AlB3N4 [P-43m] (+2.25% shear strain between [110] and [001]) was studied in MACE-MPA-0 (machine-learned potential), where its total energy per atom referenced to zero strain equals 2.880 meV atom⁻¹ and its shear stress component equals 5.812 GPa.